{"formula": "Pt3S2Se2Te2", "sg": "P3m1, trigonal", "xc": "rVV10", "heat of formation [eV/atom]": -0.34}
{"formula": "Cd2HgSSe2", "sg": "P3m1, trigonal", "xc": "AM05", "remark": "doubtful: it includes the strain energy of another functional's geometry", "heat of formation [eV/atom]": -0.44}
{"formula": "AgCu2SbTe4", "sg": "I-42m, tetragonal", "xc": "SCAN+rVV10", "remark": "doubtful: it includes the strain energy of another functional's geometry", "heat of formation [eV/atom]": -0.02}
{"formula": "CsZnSbBrCl5", "sg": "P1, triclinic", "xc": "r2SCAN", "heat of formation [eV/atom]": -1.38}
{"formula": "In3Al2PAs4", "sg": "R3m, rhombohedral", "xc": "r2SCAN", "heat of formation [eV/atom]": -0.46}
{"formula": "Ti2TaMo3", "sg": "P4mm", "xc": "PET-OMat-S (machine-learned potential)", "heat of formation [eV/atom]": -0.10}
{"formula": "intermetallic PdAuAgIn", "sg": "I-4m2, tetragonal", "xc": "r2SCAN", "heat of formation [eV/atom]": -0.29}
{"formula": "titanium telluride TiTe3", "sg": "P4/mmm, tetragonal", "xc": "SCAN", "heat of formation [eV/atom]": -0.19}
{"formula": "Ga2Al2N3P", "sg": "Cm, monoclinic", "xc": "MACE-MPA-0 (machine-learned potential)", "heat of formation [eV/atom]": -0.64}
{"formula": "intermetallic SrMgZn2", "sg": "Amm2, orthorhombic", "xc": "PBEsol", "heat of formation [eV/atom]": -0.11}
{"formula": "BeCd3SeTe3", "sg": "Pmm2", "xc": "PBEsol", "heat of formation [eV/atom]": -0.38}
{"formula": "intermetallic Ta2Cr3Mn", "sg": "R-3m, rhombohedral", "xc": "HSE06", "heat of formation [eV/atom]": 0.74}
{"formula": "niobium tungsten iridium oxide NbWIrO9", "sg": "P3m1, trigonal", "xc": "r2SCAN", "heat of formation [eV/atom]": -1.72}
{"formula": "TiFe2Ga", "sg": "Fm-3m", "xc": "r2SCAN", "remark": "doubtful", "heat of formation [eV/atom]": -0.19}
{"formula": "intermetallic WPt2", "sg": "I4/mmm, tetragonal", "xc": "HSE06", "remark": "doubtful: it includes the strain energy of another functional's geometry", "heat of formation [eV/atom]": -0.26}
{"formula": "Rb2Na2Mg3ZnAs4", "sg": "Fmm2, orthorhombic", "xc": "PBEsol", "heat of formation [eV/atom]": -0.56}
{"formula": "MgCdSeS", "sg": "Pmm2, orthorhombic", "xc": "LDA", "heat of formation [eV/atom]": -0.95}
{"formula": "Ba2SrIn2As3P", "sg": "Cm, monoclinic", "xc": "SOGGA", "heat of formation [eV/atom]": -0.81}
{"formula": "lead manganese fluoride PbMnF6", "sg": "R-3, rhombohedral", "xc": "HSE06", "heat of formation [eV/atom]": -2.48}
{"formula": "intermetallic ZrAuIn", "sg": "P63mc, hexagonal", "xc": "r2SCAN", "heat of formation [eV/atom]": -0.55}
{"formula": "TiSTe", "sg": "P63mc, hexagonal", "xc": "SCAN+rVV10", "heat of formation [eV/atom]": -1.19}
{"formula": "lithium zinc arsenide LiZnAs", "sg": "R-3m, rhombohedral", "xc": "r2SCAN+rVV10", "heat of formation [eV/atom]": -0.43}
{"formula": "Y2SbTe", "sg": "R3m, rhombohedral", "xc": "optB88-vdW", "heat of formation [eV/atom]": -1.30}
{"formula": "intermetallic CaAuAl", "sg": "P4/nmm, tetragonal", "xc": "PBEsol", "heat of formation [eV/atom]": -0.67}